First-principles data

At the revTPSS level, Hf2S2SeTe [Cm] (remark: doubtful: it includes the strain energy of another functional's geometry) shows a formation energy per atom of -1.34 eV atom⁻¹.
At the SevenNet-l3i5 (machine-learned potential) level, Co6GeSi5 [Pmm2] shows a formation energy per atom of -0.42 eV atom⁻¹.